Computed values

According to DFT (PBEsol), Sr2In3 (Fdd2) has a bulk modulus B_0 of 35 GPa.
According to DFT (r2SCAN), Sc4As3Se (Pm-3m) has a bulk modulus B_0 of 93 GPa.